First-principles data

- Si(111) with hydrogen termination, reaction SiHCl(g) + H* → SiH2Cl* (insertion in a surface bond) at a surface Si atom, 1.15 nm² cell: HSE06-D3(BJ)//r2SCAN+rVV10 (remark: its k-points omit Γ, so the gap may be too wide) calculated gap of the thin slab with its surface states (before the step) 1.68 eV, highest occupied level of the slab (before the step, relative to vacuum) -5.24 eV, lowest unoccupied level of the slab (before the step, relative to vacuum) -3.56 eV, calculated gap of the thin slab with its surface states (at the transition state) 1.67 eV, calculated gap of the thin slab with its surface states (with the products adsorbed) 1.68 eV
- OH-terminated SiO₂(101) (α-cristobalite, single silanols, 4.9 OH nm⁻²), etch step (*O)3Ge(OH) + HF(g) → (*O)3GeF + H2O(g) (HF replacing OH; Ge in place of the reacting Si atom), 1.63 nm² cell: HSE06-D3(BJ)//r2SCAN+rVV10 calculated gap of the thin slab with its surface states (before the step) 7.52 eV, highest occupied level of the slab (before the step, relative to vacuum) -9.22 eV, lowest unoccupied level of the slab (before the step, relative to vacuum) -1.70 eV, calculated gap of the thin slab with its surface states (at the transition state) 7.28 eV, calculated gap of the thin slab with its surface states (after the step, with any gaseous product gone) 7.53 eV, highest occupied level of the slab (after the step, with any gaseous product gone, relative to vacuum) -9.20 eV
- Ge(111), with one H on each top Ge atom, etch step (*Ge)3Ge(OH) + HF(g) → (*Ge)2GeF(OH) + *GeH (HF breaking the Ge-Ge back bond), 1.25 nm² cell: HSE06-D3(BJ)//r2SCAN+rVV10 (remark: its k-points omit Γ, so the gap may be too wide) calculated gap of the thin slab with its surface states (at the transition state) 1.72 eV, calculated gap of the thin slab with its surface states (with the products adsorbed) 1.88 eV
- β-Si₃N₄(0001) with NH₂ and NH coverages of 6.0 and 6.0 nm⁻², etch step (*N)2(*NH)GeF + HF(g) + H2O(g) → (*N)2GeF2···*NH2 + H2O(g) (HF adding across the Ge-N back bond (to *NH), with H2O as the proton's relay; Ge in place of the reacting Si atom), 1.50 nm² cell: HSE06-D3(BJ)//r2SCAN+rVV10 calculated gap of the thin slab with its surface states (before the step) 4.38 eV, highest occupied level of the slab (before the step, relative to vacuum) -5.09 eV, lowest unoccupied level of the slab (before the step, relative to vacuum) -0.70 eV, calculated gap of the thin slab with its surface states (at the transition state) 4.83 eV, calculated gap of the thin slab with its surface states (after the step, with any gaseous product gone) 4.40 eV, highest occupied level of the slab (after the step, with any gaseous product gone, relative to vacuum) -5.22 eV
- H-covered Si(001)-2×1, reaction GaCH3(g) + H* → GaH(CH3)* (insertion in a surface bond) at a surface Ge atom next to Si, 2.36 nm² cell: HSE06-D3(BJ)//r2SCAN+rVV10 (remark: its k-points omit Γ, so the gap may be too wide) calculated gap of the thin slab with its surface states (before the step) 2.42 eV, highest occupied level of the slab (before the step, relative to vacuum) -5.61 eV, lowest unoccupied level of the slab (before the step, relative to vacuum) -3.20 eV, calculated gap of the thin slab with its surface states (at the transition state) 1.78 eV, calculated gap of the thin slab with its surface states (with the products adsorbed) 2.42 eV
- AlN(10-10), with one F on each top Al and one H on each top N, etch step *Al + *NH + HCl(g) + H2O(g) → *Al-Cl + *NH-H + H2O(g) (HCl splitting its H-Cl bond over Al and NH, with H2O as the proton's relay), 0.93 nm² cell: HSE06-D3(BJ)//r2SCAN+rVV10 calculated gap of the thin slab with its surface states (before the step) 6.05 eV, highest occupied level of the slab (before the step, relative to vacuum) -9.18 eV, lowest unoccupied level of the slab (before the step, relative to vacuum) -3.14 eV, calculated gap of the thin slab with its surface states (at the transition state) 6.02 eV, calculated gap of the thin slab with its surface states (after the step, with any gaseous product gone) 6.03 eV, highest occupied level of the slab (after the step, with any gaseous product gone, relative to vacuum) -9.38 eV
- H-terminated Si(001)-(2×1), neutral Sn atom on Si's site, 2.36 nm² cell: HSE06-D3(BJ)//r2SCAN+rVV10 (remark: its k-points omit Γ, so the gap may be too wide) calculated gap of the thin slab with its surface states (with Sn in the third atomic layer (between the dimer rows)) 1.78 eV, highest occupied level of the slab (with Sn in the third atomic layer (between the dimer rows), relative to vacuum) -5.23 eV, lowest unoccupied level of the slab (with Sn in the third atomic layer (between the dimer rows), relative to vacuum) -3.45 eV, calculated gap of the thin slab with its surface states (with Sn in the third atomic layer (under a dimer row)) 1.77 eV, highest occupied level of the slab (with Sn in the third atomic layer (under a dimer row), relative to vacuum) -5.25 eV, lowest unoccupied level of the slab (with Sn in the third atomic layer (under a dimer row), relative to vacuum) -3.48 eV